DFT results

With ωB97M-V//ωB97X-D3(BJ), we obtain for gaseous MoO2(acac) (name: (acetylacetonato)dioxomolybdenum) (remark: a ground state's spin is unsure) a change in the anion's energy on relaxing from the neutral's geometry of -0.24 eV.
With CCSD(T)//ωB97X-D3(BJ), we obtain for the gas-phase dissociation MoCpBr → MoBr + Cp (remark: not checked against measurements) a bond dissociation energy at 0 K of 3.99 eV.
Calculations on CH3 adsorbed on Si-terminated tetragonal WSi2(112) with RPBE//rev-vdW-DF2 (remark: the same calculation in rev-vdW-DF2 missed its lab check) yield an adsorption energy (negative if bound) of -2.54 eV and a formation energy (against CH4(g) and H2(g)) of -0.17 eV.
With r2SCAN ΔSCF on r2SCAN+rVV10 geometries, we obtain for an N atom (bonded to 2 C and Zr, and to Hf of the surface) of intact adsorbed ZrCp(NMe2)3 on OH-terminated m-HfO2(-111) (terminal OH: 2.3 nm⁻², bridging OH: 2.3 nm⁻²) (coverage 0.76 per nm²) (remark: its lab check passed, but had no case like this) a core-level N 1s binding energy (from the vacuum level of the adsorbate-free surface, calibrated to one measured line) of 403.09 eV.
Calculations on a surface Ni atom (bonded to 6 Al and 4 Ni, and to S of the adsorbate; 0.1 Å above the adsorbate-free surface's top heavy atom) beside intact adsorbed BuSH on clean NiAl(110) (coverage 1.08 per nm²) with PBEsol ΔSCF on r2SCAN+rVV10 geometries (remark: its lab check passed, but had no case like this) yield a core-level Ni 2p3/2 binding energy (from the Fermi level, calibrated to one measured line) of 852.78 eV and a core-level Ni 2p3/2 binding-energy shift (relative to the substrate's own line) of -0.09 eV.
Calculations on an ordered monolayer of the phosphonic acid C12H11O3P (R-PO(OH)2 → RPO3H* + H*, R = biphenyl-4-yl, H* on a surface anion) on bare monoclinic WO3(001) (1.84 molecules per nm², 1 per cell) with BEEF-vdW on rev-vdW-DF2 geometries (remark: not checked against measurements; protons moved, so the layer isn't quite the equation's product) yield a reaction energy per molecule (from the uncoated surface and the gas, negative if favourable) of -1.87 eV.
Calculations on the reaction COH* → OH* + C* on Sc/Si-terminated ScSi(010) (axes c < a < b) with RPBE//rev-vdW-DF2 (remark: not checked against measurements; the program warned about an electronic state) yield a reaction energy (each species adsorbed separately) of -1.62 eV.
With HSE06, we obtain for Cl on C's site next to a vacancy of C in 4H-SiC (P63mc) (on the quasi-cubic site of C and the quasi-cubic site of C, net spin 0 μB at charge +3 and 1 μB at charge +2, in a metastable form at charge +3) (remark: such values missed their lab check) a relaxation energy (charge +3, from the geometry of charge +2) of 0.58 eV, a Huang Rhys factor (charge +3, from the geometry of charge +2) of 15, an effective phonon energy (charge +3, along the +3/+2 configuration coordinate) of 35 meV, a relaxation energy (charge +2, from the geometry of charge +3) of 0.63 eV, a Huang Rhys factor (charge +2, from the geometry of charge +3) of 14 and an effective phonon energy (charge +2, along the +3/+2 configuration coordinate) of 39 meV.
With HSE06, we obtain for an O interstitial (O_{i}) in low quartz (silica) (charge -1, spin 1/2, about C1 symmetry, nucleus: O with 2 Si at 1.59 to 1.62 Å, 4.45 Å from the atom with the most spin) a net p spin on the atom (in its PAW sphere) of 0.009 electrons.
Calculations on the solution reaction HF + Si(OH)3(CH(SiH3)2) → SiF(OH)3 + SiH3(CH2SiH3) (solvent: water) (undissociated molecules at 1 mol/L in pure water, no explicit solvent) with ωB97M-V/SMD//B3LYP-D4 (remark: checked against only a few measurements; the continuum hydrates HF too weakly) yield a Gibbs energy of reaction at 25 °C of -125.9 kJ/mol and an electronic energy of reaction of -115.1 kJ/mol.
Calculations on an In atom (bonded to 5 O; 2.46 Å from the defect) at an O vacancy holding one H (charge -1; as H on metal; the missing O was bonded to 1 In and 2 Ga; nearest metals Ga at 1.6 Å, In at 1.6 Å, Ga at 2.2 Å, In at 3.1 Å and Ga at 3.6 Å) in InGaZnO4 (amorphous, quench rate = 3 K/ps) with LAK on r2SCAN geometries (remark: such values missed their lab check, which had only other elements; a learned potential made the glass; metals trap two of the electrons, and in HSE06 such forms are almost never as stable as charge +1; the sign means little, as η is near 1) yield a quadrupole coupling C_Q of ¹¹⁵In of -191 MHz.
Calculations on the dimer-reconstructed Si(100)-(2×1) surface with each dimer atom capped by one H (1.18 nm² cell) with HSE06//r2SCAN+rVV10 yield a highest occupied level of the slab (relative to vacuum) of -5.46 eV and a lowest unoccupied level of the slab (relative to vacuum) of -3.59 eV.
With r2SCAN+rVV10, we obtain for the polar Pca2₁ phase of ZrO2 with 12.5 cat.% V and N on 6.25% of anion sites (stress-free, one quasi-random Zr28V4O60N4 cell) (remark: not checked against measurements; the polar phase is strongly distorted; a more distorted form of the stress-free polar phase is lower) a Hill bulk modulus of 185 GPa and a Hill shear modulus of 77 GPa.
With ωB97X-D3(BJ), we obtain for gaseous GaH2(NHtBu) (name: (tert-butylamido)dihydridogallium) a Ga-H distance (center to ligand) of 1.564 Å, a Ga-N distance of 1.816 Å, a H-Ga-H angle of 125 degrees, a smallest H-Ga-N angle of 114 degrees and a largest H-Ga-N angle of 121 degrees.
Calculations on acid attack by aqueous H3O⁺ on the silicon nitride model cluster Si(NH2)3-NHSiH3 with hydrolysis of its Si–N bond (3 further explicit waters, etchant at 1 mol/L, associative path) with PBE0-D3(BJ)/SMD//B3LYP-D4 (remark: this method missed its lab check; the change with temperature is unreliable; probably overstates the barrier, as another protonated group would leave first; another path, with a much lower barrier, may be taken instead; ωB97M-V's Si-N barriers are far below those from measured etch rates) yield a log10 of the Eyring rate per bond in s⁻¹ (80 °C, 1 mol/L of etchant) of 4.0 and a log10 of the Eyring rate per bond in s⁻¹ (160 °C, 1 mol/L of etchant) of 5.5.
With rev-vdW-DF2//r2SCAN+rVV10, we obtain for the reaction [C4H8O]H* + HfCl4 → [C4H8O]HfCl3* + HCl at a full inhibitor layer of butanal (bound by butanal + H* → C4H9O*; 3.0 per nm²), less one molecule per cell, on hydroxylated (-111) surface of monoclinic ZrO2, with 4.5 bridging OH groups per nm² (1.33 nm² cell) (remark: not checked against measurements) a reaction energy (from the separated reactants to the separated products) of -0.38 eV.
With r2SCAN-D4//ωB97X-D3(BJ), we obtain for the gas-phase dissociation BMeCl2 → BMeCl + Cl (remark: not checked against measurements) a bond dissociation energy at 0 K of 5.08 eV.
With PBEsol + dilute-defect thermodynamics with r2SCAN vibrations, we obtain for a Cu vacancy (V_{Cu}) in Al3 Cu2 (P-3m1, #164) (remark: the same calculation in r2SCAN missed its lab check on diffusion in compounds) a log10 of the equilibrium concentration per lattice site at 400 °C (stoichiometric crystal) of -1.8, a log10 of the equilibrium concentration per lattice site at 400 °C (0.2 at.% excess Al) of -1.7 and a log10 of the equilibrium concentration per lattice site at 400 °C (0.2 at.% excess Cu) of -1.8.
With r2SCAN, we obtain for a regular near-interfacial C-C bond in SiO2-on-4H-SiC model 4 (polar basal planes) (1.1 Å into the 4H-SiC from interface 1, the Si face, (0001), of 4H-SiC against SiO2) (remark: one site in one model; one charge is only metastable; the defect moves or rebonds away from this site; the same calculation in HSE06 missed its lab check) a transition level above valence band of 4H-SiC (+2/0) of -0.31 eV and a transition level above valence band of 4H-SiC (+1/0) of -1.29 eV.
With RPBE-D3//r2SCAN+rVV10, we obtain for CHF3 on hydroxyl-covered rutile SnO2 (110) with μ1-OH and bridging OH densities of 4.7 and 4.7 nm⁻², respectively (coverage 0.78 per nm², intact) (remark: not checked against measurements; depends on the slab's thickness) an adsorption energy (negative if bound) of -0.24 eV.
Calculations on the reaction H2 → H* + H* (dissociative adsorption) on molybdenum (110) surface with half a monolayer of oxygen adsorbed in three-fold hollows in a (2×1) pattern (1.12 nm² cell) with transition-state theory on r2SCAN+rVV10 (remark: this method missed its lab check on barriers) yield a log10 of the rate of crossing the barrier in s⁻¹ (from the gas at 1 Torr, per free site, 100 °C) of 5.3, a log10 of the rate of crossing the barrier in s⁻¹ (from the gas at 1 Torr, per free site, 200 °C) of 4.9, a log10 of the rate of crossing the barrier in s⁻¹ (from the gas at 1 Torr, per free site, 300 °C) of 4.8 and a log10 of the rate of crossing the barrier in s⁻¹ (from the gas at 1 Torr, per free site, 400 °C) of 4.6.
Calculations on an O atom (bonded to 3 In and 1 Zn; 2.59 Å from the defect) at an O vacancy holding one H (charge +1; as H on metal; the missing O was bonded to 4 In and 1 Zn; nearest metals Zn at 1.9 Å, In at 2.4 Å, In at 2.6 Å, In at 2.8 Å and In at 2.8 Å) in amorphous In-Zn oxide (In:Zn = 5:1) with r2SCAN (remark: such values missed their lab check; a learned potential made the glass) yield a quadrupole coupling C_Q of ¹⁷O of 3.64 MHz and a field-gradient asymmetry η of 0.60.
Calculations on polar o-ZrO2 with 3.12% of the cations replaced by Ca and 1.56% of the O sites left vacant as compensation ((001) film at -2% biaxial strain, one quasi-random Zr31CaO63 cell, uniform polarization reversal with oxygen crossing the cation planes, through Pbcm) with r2SCAN+rVV10 yield a volume per cation site (at the transition state) of 32.86 Å³ and a computed band gap (at the transition state) of 3.54 eV.
With transition-state theory on PBEsol with r2SCAN+rVV10's prefactor, we obtain for a single Ru adatom on Ta(110) with Pt in a quarter of its top layer (remark: not checked against measurements; the added element's arrangement is assumed) a rate per path of hopping in the easiest direction (25 °C) of 1.9e-06 s⁻¹, a rate per path of hopping in the easiest direction (100 °C) of 0.0081 s⁻¹, a rate per path of hopping in the easiest direction (250 °C) of 110 s⁻¹ and a rate per path of hopping in the easiest direction (400 °C) of 23000 s⁻¹.
With r2SCAN+rVV10, we obtain for one Kr atom in carbon-doped oxide (SiCOH) with two CH3 for every three Si (amorphous Si27C18O45H54 model) (at one cell's lowest site, centred 2.87 Å from the nearest atom of the undisturbed glass, closest contact Kr to H 2.97 Å, at rest) (remark: the glass is a bond-switching model) a harmonic wavenumber of the guest with the glass held still (highest mode) of 50 cm-1, a harmonic wavenumber of the guest with the glass held still (2nd highest mode) of 40 cm-1 and a harmonic wavenumber of the guest with the glass held still (3rd highest mode) of 20 cm-1.
Calculations on oxygen-deficient Al-doped rutile TiO2 (2 Ti-site Al and 1 O vacancy in 8 f.u.) (lowest arrangement found, (100) film clamped to the lattice of RuO2, space group P1, the ideal rutile cell's axes) with r2SCAN+rVV10 (remark: not checked against measurements; functionals give different space groups; the cell is polar, so this may be a frozen ferroelectric's response; undoped rutile TiO2 comes out much too soft; includes local shifts around the defects) yield an ionic polarization from formal charges of 17.8 μC/cm².
Calculations on As substituting for Si at the coincidence interface of C54 TiSi2(001) with two sheets of graphene (one solute atom per 0.59 nm², matched at 1:4 surface cells, rotated by 0.1°, graphene strained by -2.8% and -3.4%, with a the shortest axis and c the longest) with RPBE+D4 (remark: not checked against measurements; an idealized interface, with no sites tried inside the graphene) yield a segregation energy from a substitutional site in bulk TiSi2 (negative if bound) (most stable site) of -0.81 eV.
Calculations on S on the Si site (S_{Si}) in zincblende SiGe (an ordered alloy, in its lowest form at each charge) with r2SCAN (remark: not checked against measurements) yield a transition level above valence band (+2/+1) of 0.11 eV, a pressure coefficient of the transition level's height above the valence band (+2/+1) of -1 meV/GPa and a pressure coefficient of the transition level's depth below the conduction band (+2/+1) of -16 meV/GPa.
Calculations on [VO2(OH)2]⁻ + H4SiO4 = [VO2(H3SiO4)(OH)]⁻ + H2O (aqueous) (ligand, in any protonation state: silicate) with PBE0-D3(BJ)/SMD//B3LYP-D4 with no outer waters (remark: not checked against measurements, and ωB97M-V/SMD's mean absolute error on binding constants is 8.1 log units) yield a log10 of the equilibrium constant at 25 °C of 2.2.
Calculations on the reaction Co(Me-amd)2* + O* → Co(CH3NC(CH3)NCH2)(Me-amd)* + OH* on Co(0001) (Me-amd: N,N'-dimethylacetamidinate) with rev-vdW-DF2 yield a C-H distance in the transition state (breaking bond) of 1.47 Å, a H-O distance in the transition state (forming bond) of 1.14 Å, a magnitude of the transition state's imaginary frequency (rigid slab) of 1083 cm-1, a net Bader charge on the adsorbate in the transition state of -1.23 e and a zero-point correction to the forward barrier of -0.15 eV.
Calculations on scission of surface-bound CHCHCCHCH into surface-bound CHCHCCH and CH on Cu(111) with rev-vdW-DF2 yield a C-C distance in the transition state (breaking bond) of 2.15 Å, a magnitude of the transition state's imaginary frequency (rigid slab) of 303 cm-1, a net Bader charge on the adsorbate in the transition state of -1.22 e and a zero-point correction to the forward barrier of -0.09 eV.
With r2SCAN, we obtain for fluorine incorporated in place of oxygen in an amorphous Ga-Zn-O network (Ga-to-Zn ratio of 5 to 1) (at an O site originally bonded to Ga at 1.87 Å, Ga at 1.93 Å, Ga at 1.95 Å, Fermi level at the conduction band minimum, against ½F2 and ½O2) (remark: a learned potential made the glass; not checked against measurements; one site in one model) a formation energy (charge -1) of 0.37 eV.